Simulation summary

unsupported (101) nanosheet comprising 6 cationic layers of t-ZrO2 (P42/nmc), indexed on a 3.6 × 3.6 × 5.2 Å cell, with 2 H2O taken up on each face, doped with 1 Ti for Zr per 45 Å² cell, dopants in the middle layers by r2SCAN+rVV10 (remark: not checked against measurements) → mean CN_eff(Ti) 4.2, average Ti–ligand distance in the first coordination shell 1.904 Å, mean Bader charge qB of titanium 2.32 e, avg. bond-vector change (far from dopants) 0.02 Å